DFT results

We ran WC on Cs2NaLi2Br5 [C2/m, #12] (remark: doubtful: it includes the strain energy of another functional's geometry) and found that its formation energy referenced to the C2/m phases of Cs2Li3Br5 and Cs2Na3Br5 is -8.659 meV atom⁻¹.